Simulation summary

Formula & Functional & Shortest adsorbate-to-substrate Hf–N bond distance [Å] & Shortest hafnium-hafnium bond from adsorbate to surface [Å] & Shortest adsorbate-to-substrate C–Hf bond distance [Å] & Shortest adsorbate-to-substrate H–Hf bond distance [Å] & Shortest adsorbate-to-substrate N–Hf bond distance [Å] & Maximum Hf-C bond length within the adsorbate [Å] \\
\hline
Hf(CH3)(NH2)Cp2 adsorbed on Hf/N-terminated HfN(100) & rev-vdW-DF2 & 2.25 & 3.19 & 2.38 & 2.31 & 2.24 & 2.83 \\